With r2SCAN, we obtain for Al2 Ir2 Y1 [I4/mmm] a plasma frequency of 5.42 eV, a vF,rms of 6.57 ×10⁵ m/s, a product of resistivity and mean free path of 11.4 ×10⁻¹⁶ Ω m², a min. plasma freq. of 4.97 eV, a maximum plasma frequency of 5.63 eV and a ρ0λ along the best axis of 10.6 ×10⁻¹⁶ Ω m².